Calculated properties

Calculations on a V_O–2F complex near the o-Hf0.5Zr0.5O2(100)/a-SiO2 interface (at a depth of 5.7 Å in amorphous SiO2 from interface 1) with DFT (r2SCAN) (remark: one site in one model; not checked against measurements) yield a binding energy (positive if bound) relative to 2 separate atoms of interstitial F 5.9 Å into the amorphous SiO2 (Fermi level at the CBM of orthorhombic Hf0.5Zr0.5O2) of 2.55 eV.